DFT results

PtSn2S6 (C2/m, no. 12) was studied in r2SCAN+D3(BJ)+SOC, where its effective mass of electrons equals 0.48 m_0.